Calculated properties

When Sc5Se8 [C2/m] is calculated with r²SCAN+rVV10, the absorption of a small sphere in water (400 to 700 nm) is 6.8 μm²/μm³ and the absorption of a small sphere in water (700 to 1350 nm) is 5.9 μm²/μm³.
When Y2Ni4GaSi3 [P-4m2] is calculated with DFT-r2SCAN, the absorption of a small sphere in water (400 to 700 nm) is 23 μm²/μm³ and the absorption of a small sphere in water (700 to 1350 nm) is 7.3 μm²/μm³.
When Cr3Rh2Ir3 [Immm] is calculated with DFT-r2SCAN, the absorption of a small sphere in water (400 to 700 nm) is 7.7 μm²/μm³ and the absorption of a small sphere in water (700 to 1350 nm) is 3.0 μm²/μm³.
We ran DFT-r2SCAN on Y4CN [Imma] and found that its absorption of a small sphere in water (400 to 700 nm) is 22 μm²/μm³ and its absorption of a small sphere in water (700 to 1350 nm) is 10 μm²/μm³.